Calculated properties

transition-state theory on rev-vdW-DF2//r2SCAN+rVV10 (no better than guessing on published processes) predicts that the initial uptake of tetrakis(dimethylamido)hafnium after the inhibitor pyrrole (100 Pa; a full layer wherever it stays) on pristine W(110) compared with an amorphous Si3N4 surface carrying 4.3 NH2 and 4.3 NH groups per nm² (precursor partial pressure 10 Pa) (remark: this method missed its lab check on sticking probabilities; first steps on ideal surfaces, not a film's selectivity; one patch of a glass that a learned potential made; the slab has a lower form; this approach missed its lab check on selectivity; uptake on Si3N4 is rough; uptake on W(110) is rough) has a log10 of the uptake rate on W(110) over that on Si3N4 (150 °C) of -10.5, a log10 of the uptake rate on W(110) over that on Si3N4 (250 °C) of -8.6 and a log10 of the uptake rate on W(110) over that on Si3N4 (350 °C) of -7.2.
LAK + Boltzmann transport with a constant mean free path predicts that B2 ZnLa (r²SCAN geometry) (remark: the same calculation in r2SCAN missed its lab check; the lattice has imaginary phonons at 295 K in one or more functionals) has an ordinary weak-field Hall coefficient at 295 K (negative if electron-like) of -1.03 ×10⁻¹⁰ m³/C.
GGA-PBEsol predicts that the perovskite compound CaTiO3 ((111) film clamped to the lattice of SrRuO3, space group Pc) (remark: not checked against measurements) has a lowest zone-center optical phonon (20-atom cell, no LO-TO splitting) of 75 cm-1 and a highest zone-center optical phonon (20-atom cell, no LO-TO splitting) of 776 cm-1.
r2SCAN+rVV10 gives monoclinic (P21/c) ZrO2 with B on 6.25% of the cation sites and compensating vacancies on 1.56% of the O sites (stress-free, one quasi-random Zr30B2O63 cell) a monoclinic angle of 99.0 degrees and a volume per cation site of 35.08 Å³.
r2SCAN+rVV10//PBE0-D3(BJ) predicts that the gas-phase reaction cyclo[CH(CH3)CH2CH2CH2CH2] → cyclo[C(CH3)CH2CH2CH2CH2] + H (remark: not checked against measurements) has a reaction enthalpy at 298 K of 365.9 kJ/mol.
transition-state theory on RPBE//r2SCAN+rVV10 gives the ligand transfer F* + SiCl4 → Cl* + SiFCl3, which hands Cl to a top Hf atom (originally bonded to 5 F and 3 O; already with 2 Cl in place of as many F; already 2.8 Å from its original site) on surface-fluorinated monoclinic HfO2(-111) (F coverage: 18.3 atoms/nm²) (periodic surface cell, 1.31 nm² in area) (remark: r2SCAN+rVV10 missed its lab check on barriers; a higher saddle may lie on the way; the barrier may be largely the molecule's release from another site; the starting surface has a lower form; the surface is metastable, as it has a lower form) a log10 of the rate of crossing the barrier in s⁻¹ (from the gas at 1 Torr, per free site, 150 °C) of -22.2, a log10 of the rate of crossing the barrier in s⁻¹ (from the gas at 1 Torr, per free site, 250 °C) of -17.9 and a log10 of the rate of crossing the barrier in s⁻¹ (from the gas at 1 Torr, per free site, 350 °C) of -14.9.
r²SCAN predicts that an O atom (bonded to 1 In, 2 Ga and 1 Zn at 1.87 to 2.28 Å) in a-InGaZnO4 (cooling rate 3 K/ps) (quenched structure 8, no defects) (remark: such values missed their lab check; a learned potential made the glass) has a quadrupole coupling C_Q of ¹⁷O of 4.56 MHz and a field-gradient asymmetry η of 0.51.
HSE06-D3(BJ)//r2SCAN+rVV10 with a ωB97M-V cluster correction predicts that the etch step (*CH2)2(*O)SiF + HF(g) → (*CH2)2SiF2 + *OH (HF breaking the Si-O back bond; CH2 in place of two of the site's O neighbours) on α-cristobalite SiO2(101) slab terminated by 4.9 single Si–OH groups per nm² of surface (simulation box with 1.63 nm² in-plane area) (remark: r2SCAN+rVV10 missed its lab check on barriers) has an activation barrier (from the adsorbed state) of 1.85 eV, a transition-state energy (relative to the separated reactants) of 1.22 eV and a reverse barrier of 1.33 eV.
r2SCAN+rVV10 predicts that a surface Mo atom (bonded to 10 Mo, and to F and C of the adsorbate; level with the adsorbate-free surface's top heavy atom) beside intact adsorbed hexafluorobutadiene on bare Mo(110) (coverage 0.89 per nm²) (remark: at best metastable, as a reacted form is lower) has a shortest bond length Mo-Mo of 2.66 Å, a longest bond length Mo-Mo of 3.17 Å, a bond length Mo-F (to the adsorbate) of 2.34 Å and a bond length Mo-C (to the adsorbate) of 2.69 Å.
binary-encounter-Bethe (BEB) theory on Hartree-Fock orbitals with an ωB97M-V threshold predicts that gaseous SeF4 (name: selenium tetrafluoride) (remark: not checked against measurements) has a total electron-impact ionization cross section at 15 eV of 0.0890 Å², a total electron-impact ionization cross section at 20 eV of 0.526 Å², a total electron-impact ionization cross section at 30 eV of 2.43 Å², a total electron-impact ionization cross section at 50 eV of 4.79 Å², a total electron-impact ionization cross section at 70 eV of 5.88 Å² and a total electron-impact ionization cross section at 100 eV of 6.45 Å².
HISS gives substitutional Cl at the O site in a-InGaZnO with In:Ga:Zn = 2:1:1 (site: O, original coordination: 2 Zn (1.99, 2.02 Å) + 2 In (2.15, 2.17 Å), Fermi level: CBM, reference states: ½Cl2 and ½O2) (remark: a learned potential made the glass; not checked against measurements; one site in one model) a formation energy (charge +1) of 2.30 eV.
r²SCAN gives potassium replacing carbon in 4H-SiC (at the 2b Wyckoff position with 4 Si nearest neighbours, average distance 1.88 Å) (remark: a lower state may be missing; the spin is unsure) a local moment on the K atom (charge +2, in its PAW sphere) of 0.02 μB, a local moment on the K atom (charge +1, in its PAW sphere) of 0.04 μB and a local moment on the K atom (charge -1, in its PAW sphere) of 0.03 μB.
optB88-vdW//rev-vdW-DF2 predicts that the conversion of adsorbed MoCl4 and adsorbed SiH3 into adsorbed MoCl3 and adsorbed SiH3Cl on Si-terminated Mo3Si(110) (remark: the same calculation in rev-vdW-DF2 missed its lab check) has an activation barrier from the separately adsorbed reactants of 0.69 eV.
PBEsol on rescaled r2SCAN geometries gives a free-standing 0.75 nm thick (110) film of cubic CoSi2 (Fm-3m) (thickness: 4 atomic layers, adsorbate: H (ordered, top side only), coverage: 5 atoms/nm²) (remark: this method missed its lab check on elements' work functions) a work function (mean of the top and bottom faces) of 4.99 eV.
rev-vdW-DF2//r2SCAN+rVV10 gives the clean Cu(111) surface after uptake of 4.6 Cl atoms/nm² (periodic surface cell, 0.66 nm² in area) (remark: r2SCAN+rVV10 missed its lab check on level shifts) a work function of 5.33 eV and a change in work function from the unmodified surface of 0.27 eV.
transition-state theory on rev-vdW-DF2//r2SCAN+rVV10 (no better than guessing on published processes) predicts that the initial uptake of (1-ethyl-1,4-cyclohexadiene)(ethylbenzene)ruthenium after the inhibitor 3-hexyne (100 Pa; a full layer wherever it stays) on clean Ru(0001) surface versus an a-SiO2 surface with 4.1 OH groups per nm² (precursor partial pressure 10 Pa) (remark: this method missed its lab check on sticking probabilities; first steps on ideal surfaces, not a film's selectivity; one patch of a glass that a learned potential made; the limits are for a further step that takes 1 s or no time; the reference surface relaxed to a lower form; the slab has a lower form; this approach missed its lab check on selectivity; uptake on Ru(0001) is rough; uptake on SiO2 is rough) has a lower limit of log10 of the uptake rate on Ru(0001) over that on SiO2 (150 °C) of -93.5, a lower limit of log10 of the uptake rate on Ru(0001) over that on SiO2 (250 °C) of -75.4, a lower limit of log10 of the uptake rate on Ru(0001) over that on SiO2 (350 °C) of -62.9, a upper limit of log10 of the uptake rate on Ru(0001) over that on SiO2 (150 °C) of -87.4, a upper limit of log10 of the uptake rate on Ru(0001) over that on SiO2 (250 °C) of -67.6 and a upper limit of log10 of the uptake rate on Ru(0001) over that on SiO2 (350 °C) of -55.8.